Simulation summary

With HSE06, we obtain for tetragonal ZrHf2C3 [I4/mmm, tetragonal] a calculated band gap of 0.0 eV. Calculations on monoclinic Ag3CuSb4S8 [Pm, monoclinic] with HSE06 yield a calculated band gap of 1.8 eV. With r2SCAN, we obtain for the (100) surface of Pd4Ge [Cmmm] (8.0 Å film) an electron work function of 4.6 eV. Calculations on triclinic Nb2Gd2PO7 [P1, triclinic] (dopants far apart) with HSE06 (remark: doubtful: it includes the strain energy of another functional's geometry) yield an E_int of the pair (< 0 for attraction) of -2.038 eV. Calculations on Ga incorporated on the Pt sublattice in trigonal Cu9NiPt2 [P-3m1, trigonal] (sublattice concentration 1/6) with MACE-MPA-0 (machine-learned potential) yield a ΔE_sub of 0.1 eV. Calculations on orthorhombic V2CaSr2O7 [Amm2, orthorhombic] with PET-OMAD-S (machine-learned potential) (remark: doubtful: the cell and its end members may not have kept one structure) yield an enthalpy of mixing ΔH_mix from the I4/mmm end members Sr3V2O7 and Ca3V2O7 of 9.696 meV atom⁻¹. Calculations on a neutral Si vacancy (site 2 of 7) in TiSi7C8 [Cm] (32-atom cell) with PBEsol+DMFT yield a maximum long-time d-shell magnetic moment in the paramagnetic phase of 0.029 μ_B and a largest instantaneous d-shell moment m_inst of 1.440 μ_B. Calculations on a (001) slab of monoclinic InRhLa4 [C2/c, monoclinic] (11.2 Å thick layer) with HSE06 yield an electron work function of 2.7 eV. Calculations on a (11-20) slab of hexagonal Sn2CuCo [P-6m2, hexagonal] (10.0 Å thick layer) with r2SCAN yield a calculated band gap of 0.0 eV. With r2SCAN, we obtain for the (100) surface of Co3Al2B2 [Cmmm] (7.3 Å film) a DOS near E_F (about ±0.2 eV) of 0.386 states/eV per atom, a spin polarization P close to the Fermi level of -9.73 % and a largest on-site spin moment of 1.455 μ_B. With HSE06, we obtain for a (100) slab of tetragonal TaZr4C4 [I4/m, tetragonal] (3.6 Å thick layer) (remark: doubtful: it includes the strain energy of another functional's geometry) a surface energy of 2.6 J/m². With PBEsol, we obtain for a (101) slab of tetragonal ZnAg2Ca3 [P4/mmm, tetragonal] (6.9 Å thick layer) an electron work function of 3.1 eV.